HSE06+D3 run on InBrCl₂ (space group P1) (remark: without LO-TO splitting) finished: highest-frequency Γ mode without LO–TO splitting = 276 cm⁻¹
r2SCAN run on Ga2Al2AsP3 (space group P3m1) finished: crystallographic density Dx = 3.569 g cm⁻³, average nearest-neighbor distance ⟨dNN⟩ = 2.381 Å, length of lattice vector a = 3.892 Å, lattice constant c = 12.81 Å, average P-site bond length (4 nearest neighbors) = 2.379 Å
PBEsol run on MAX-phase Ta₂GaC, -2.4% (0001) biaxial strain finished: lowest ω_opt(Γ) (< 0 if imaginary) = 62.08 cm⁻¹
PET-MAD-S 1.6 (machine-learned potential) run on Cu₂Ge (space group Fm3̄m) finished: average volume per atom = 14.8 A^3/atom
SevenNet-0+D3(BJ) (machine-learned potential) run on cubic cesium cadmium chloride, +4.5% (001) biaxial strain (remark: without LO-TO splitting) finished: highest-frequency Γ mode without LO–TO splitting = 245 cm⁻¹
AM05 run on SrYAl₂Ga₂ (space group Imm2) (remark: doubtful: it includes the strain energy of another functional's geometry) finished: SrYAl₄–SrYGa₄ mixing energy (F4̄3m endmembers as reference) = -10.05 meV/atom
HSE06 run on HfV₂SiC₄ (space group P3m1), in the HfCr₂SiC₄ lattice finished: calculated energy band gap = 0.00 eV
r2SCAN run on dicobalt silicide (space group Fm3̄m), +1% (001) biaxial strain finished: crystallographic density Dx = 6.724 g cm⁻³, average nearest-neighbor distance ⟨dNN⟩ = 2.271 Å, shortest Si–X distance (X in the first shell) = 2.271 Å, distance from silicon to the furthest atom in its first coordination sphere = 2.271 Å, out-of-plane strain normal to (001) = -0.987 % [measured: unstrained Co2Si (C37, Pnma): density 7.28 g/cm³]